Simulation summary

In$_{3}$AlP$_{2}$As$_{2}$ (space group Amm2), uniaxial strain ∥ [001]: +1.5% | DFT-PBEsol (remark: without LO-TO splitting) | highest optical phonon frequency at Γ 362 cm^-1